Within harmonic transition-state theory on r2SCAN+rVV10//rev-vdW-DF2, the reaction Me-amd* + HCOOH* → HMe-amd* + HCOO* on Ir(111) (HMe-amd: N,N'-dimethylacetamidine, Me-amd: N,N'-dimethylacetamidinate) (remark: the same calculation in rev-vdW-DF2 missed its lab check on barriers) is found to have a log10 of the forward rate constant in s⁻¹ at 200 °C, per site at unit coverages of 8.4, a log10 of the forward rate constant in s⁻¹ at 300 °C, per site at unit coverages of 9.1, a log10 of the forward rate constant in s⁻¹ at 400 °C, per site at unit coverages of 9.5 and a log10 of the backward rate constant in site⁻¹ s⁻¹ at 300 °C and unit coverages of 6.4.
MeNH2 adsorbed on bare Mo(110) (undissociated, 0.89 molecules/nm²) was studied in RPBE (remark: the same calculation in r2SCAN+rVV10 missed its lab check), where its adsorption energy, defined as E(adsorbate/surface) − E(surface) − E(free adsorbate) equals -0.68 eV.
A vacancy of B next to a vacancy of N in h-BN (P63/mmc) (at the measured lattice, charge 0) was studied in r2SCAN (remark: such values missed their lab check), where its initial-state ΔEB(N 1s), defective minus perfect crystal, for a single atom 1.8 Å from the defect centre (lower signed value of 2 site types there) equals 1.77 eV, its initial-state N 1s core-level binding energy shift relative to the pristine crystal for an atom 1.8 Å from the defect center (higher value of 2 inequivalent site types at that distance) equals 1.83 eV, its initial-state N 1s core-level binding-energy shift relative to the perfect crystal, averaged over 2 atoms 2.3 Å from the defect center equals 0.52 eV, its initial-state N 1s core-level binding-energy shift relative to the perfect crystal, averaged over 2 atoms 3.2 Å from the defect center equals -0.22 eV and its N 1s binding energy shift relative to defect-free bulk in the initial-state approximation (single atom 3.8 Å from the defect centre) equals -0.43 eV.
the aqueous conversion of [Co(C10H12N2O8)(H2O)]²⁻ (capped trigonal prismatic, quartet, ligand bound by 2 amine N and 4 carboxyl O) to [Co(C10H12N2O8)(H2O)]²⁻ (octahedral, quartet, ligand bound by 2 amine N and 3 carboxyl O) (ligand, in any protonation state: ethylenediaminetetraacetate) was studied in PBE0-D3(BJ)/SMD//B3LYP-D4 with no outer waters (remark: not checked against measurements), where its Gibbs energy change under standard-state conditions at 25 °C equals -4.4 kJ/mol.